compound & symmetry & theory & remark & net magnetic moment [μB per atom] \\
\hline
NbMoF6 & P4/mmm, No. 123 & r²SCAN+U & the magnetic order is undecided & 0.00 \\
LuAgTl & P-62m, No. 189 & r²SCAN & - & 0.00 \\
Zr3Si2O4 & I4/mmm, No. 139 & GGA-PBE & - & 0.00 \\
Cs5Fe4S9 & C2/m, No. 12 & r²SCAN & - & 0.06 \\
KCu(CN)2 & R-3m, No. 166 & r²SCAN & - & 0.00 \\
MgW3H2 & C2/m, No. 12 & r²SCAN & - & 0.00 \\
Zr3Pt2Al & Fd-3m, No. 227 & r²SCAN & the magnetic order is undecided & 0.23 \\
BaLaFe7Co & P-3m1, No. 164 & r²SCAN & the magnetic order is undecided & 1.94 \\